Computed values

* Ni8PdAu3 (P-6m2): PBEsol energy of formation 0.21 eV per atom
* Li3BiS4 (I4/mmm): MS2 density of states within about 0.2 eV of the Fermi level 0.633 states/eV per atom
* 4Hb-TaS2 (P63/mmc), +3% uniaxial strain along [1-100]: HSE12 density of states within about 0.4 eV of the Fermi level 0.333 states/eV per atom
* monoclinic C<sub>14</sub>H<sub>18</sub>Ag<sub>2</sub>Cl<sub>4</sub>P<sub>2</sub> (C2/m): optB88-vdW computed smallest direct gap 0.223 eV
* monoclinic ZnCdMg<sub>2</sub>O<sub>4</sub> (Pm), +0.8% uniaxial strain parallel to [100]: PBEsol volume 12.9 Å³ per atom
* orthorhombic NiPt<sub>5</sub>Fe<sub>6</sub> (Immm), (100) biaxial strain, ε = +1%: PBEsol lattice constant a 3.698 Å, lattice constant b 7.492 Å, lattice constant c 11.35 Å, density 14.46 g/cm³, mean distance to the nearest neighbour 2.611 Å, shortest distance from Pt to its first shell of neighbours 2.581 Å
* orthorhombic AlCsSe<sub>2</sub> (Immm), pressurized to 8 GPa: rMS-RPBEl volume 27.1 Å³ per atom
* rhombohedral Cu<sub>3</sub>K<sub>2</sub>FrSb<sub>2</sub> (R-3m): HSE06 computed band gap 1.72 eV